Simulation summary

Compound & Case & Functional & Remark & Result \\
\hline
polar orthorhombic (Pca21) ZrO2 with Be on 3.12% of the cation sites and compensating vacancies on 1.56% of the O sites & stress-free, one quasi-random Zr31BeO63 cell & r2SCAN+rVV10 & - & volume per cation site 33.93 Å³; mean polar displacement of the anions from their fluorite sites 0.264 Å \\
rutile TiO2 codoped with 1 Be_Ti and 1 W_Ti per 8 f.u. & energetically most favorable arrangement found, stress-free (P1), referred to the ideal rutile cell with a ≤ b & r2SCAN+rVV10 & not checked against measurements; the rutile cell is partly reconstructed; undoped rutile TiO2 comes out much too soft; includes local shifts around the defects & mean polar displacement of Ti along a 0.054 Å; mean polar displacement of Ti along b 0.010 Å; mean polar displacement of Ti along c 0.082 Å \\
methanol molecule adsorbed on the clean (110) surface of RuAl & not dissociated, surface concentration 1.00E14 cm-2 & r2SCAN+rVV10 & - & deformation energy of the surface 0.04 eV; deformation energy of the adsorbate 0.01 eV; interaction energy of the deformed adsorbate and surface -0.87 eV; nonlocal dispersion term of the adsorption energy -0.20 eV; zero-point energy change on adsorption 0.05 eV; highest harmonic wavenumber of the adsorbate 3748 cm-1 \\
free-standing (001) slab of tetragonal (P42/nmc) Hf0.5Zr0.5O2 with 6 cation layers & hkl relative to a 3.6 Å × 3.6 Å × 5.2 Å cell, alternating Hf and Zr cation planes, each surface covered with 2 NH3 per 26 Å² cell & HSE06 on r2SCAN+rVV10 geometries & not checked against measurements; it may have no barrier to the lower form; sensitive to the arrangement of H; only metastable; the k-mesh can miss a band edge & electron affinity (from the bulk band edge, mean of both faces) -0.61 eV \\